DFT results

compound; symmetry; functional; result
hexagonal Ba3YPd2O9; P63/mmc, No. 194; r2SCAN; site moments (Pd) 0.16 μB
monoclinic Rb2NaCu2Br6; C2/m, No. 12; r2SCAN+U+rVV10; site moments (Cu) 0.24 μB
monoclinic Na2AgP4O12; C2/c, No. 15; r2SCAN; site moments (Ag) 0.54 μB
cubic BaMg3Ni; Pm-3m, No. 221; r2SCAN; "site moments (Ba) 0.11 μB; site moments (Ni) 0.15 μB"
triclinic Rb2Np3IrO12; P1, No. 1; r2SCAN+U; site moments (Ir) -0.47 μB
orthorhombic Fe4Rh3Ir; Pmmm, No. 47; r2SCAN; site moments (Ir) 0.99 μB
monoclinic Ba2UBe2P4; C2/m, No. 12; r2SCAN; site moments (U) 1.87 μB
monoclinic K3Na2IrO6; C2/m, No. 12; r2SCAN; site moments (Ir) 0.80 μB
C18H24CuN6O6; P-1; r2SCAN+rVV10; site moments (Cu) 0.61 μB
NiAsS; Pmn21; r2SCAN; "site moments (Ni) 0.55 μB; site moments (S) 0.08 μB"
orthorhombic Mn2Co3Zn3; Pmmm, No. 47; r2SCAN; site moments (Mn) 3.48 μB
Cs2RbCeCl6; Fm-3m; r2SCAN+U; site moments (Ce) 0.99 μB
monoclinic Ca4Ni2RuC5; C2/m, No. 12; r2SCAN; "site moments (Ni) 0.07 μB; site moments (Ru) 0.14 μB"
orthorhombic YZn; Pnma, No. 62; r2SCAN; site moments (Y) 0.14 μB
monoclinic La4ZnIn; C2/m, No. 12; r2SCAN; "site moments (Zn) -0.09 μB; site moments (In) -0.04 μB"
triclinic RbIn2TiI6; P1, No. 1; r2SCAN+U+rVV10; site moments (Ti) 0.99 μB
tetragonal Y2HfGe2; P4/mbm, No. 127; r2SCAN; site moments (Hf) 0.07 μB
K5PuO5; C2/c; r2SCAN+U; site moments (Pu) 2.75 μB
CaCu5-type ThNi5; -; r2SCAN; site moments (Th) -0.08 μB
triclinic (NH4)2Co[B6O7(OH)6]2·4H2O; P-1, No. 2; r2SCAN+U+rVV10; site moments (Co) 2.64 μB
rhombohedral Hf2V3Cr; R-3m, No. 166; r2SCAN; "site moments (Hf) 0.15 μB; site moments (V) 1.01 μB; site moments (Cr) -2.20 μB"
orthorhombic NiI2F2; Cmmm, No. 65; r2SCAN+U+rVV10; "site moments (Ni) 1.26 μB; site moments (F) -0.04 μB"
tetragonal Ce2Co4GeP3; P-4m2, No. 115; r2SCAN; site moments (Ce) -0.35 μB
triclinic C14H14CuN4O6; P-1, No. 2; r2SCAN+rVV10; site moments (Cu) 0.70 μB